Calculated properties

## substrate-free Hf0.5Zr0.5O2 film 6 cation layers thick, cut parallel to the (001) plane of the monoclinic P21/c crystal, Hf–Zr plane-alternated film, 2×1 periodicity, bare, 1 Mg_Hf and 1 V_O per cell of area 53 Å², dopants in the surface cation layer on the lower-vacuum-level side of the undoped film
LDA on r2SCAN+rVV10 geometries results
remark: the same calculation in r2SCAN+rVV10 missed its lab check
segregation energy relative to the film centre, negative if favourable: -1.745 eV per Mg